amorphous Al<sub>2</sub>O<sub>3</sub> with 7.2 OH per 100 Å² of surface, Mo(CO)6 adsorbed on a full inhibitor layer of hexanethiol (bound by HexSH + OH* → C6H13S* + H2O; 4.5 per nm²), lateral cell area: 1.11 nm² / transition-state theory on r2SCAN+rVV10 (remark: not checked against measurements; one patch of a glass that a learned potential made; the slab has a lower form; with estimated vibrations) / base-10 logarithm of the rate constant for desorption of the intact molecule in s⁻¹ at 150 °C 12.4
methylated a-SiO<sub>2</sub> representing SiOCH, with surface densities of 2.8 nm⁻² for Si-CH<sub>3</sub> and 1.4 nm⁻² for OH, tricarbonyl(trimethylenemethane)ruthenium adsorbed on a full inhibitor layer of methanesulfonic acid (bound by MeSO3H + OH* → CH3SO3* + H2O; 0.7 per nm²), lateral cell area: 1.45 nm² / transition-state theory on HSE06-D3(BJ)//r2SCAN+rVV10 (remark: not checked against measurements; one patch of a glass that a learned potential made; the slab may have a lower form; with estimated vibrations) / base-10 logarithm of the rate constant for desorption of the intact molecule in s⁻¹ at 150 °C 12.1